First-principles data

Compound, Case, Theory, Remark, O 1s XPS binding energy shift (initial-state approximation) referenced to the mean of all O sites in the defect-free film [eV]
amorphous InGaZnO4 of low density (5.24 g/cm³), "O atom (neighbours Ga at 1.89 Å (which has 4 O), Ga at 1.94 Å (4 O), Zn at 2.03 Å (4 O), Zn at 2.10 Å (5 O)), defect-free, quenched sample 2", r2SCAN, not checked against measurements; a learned potential made the glass, 0.70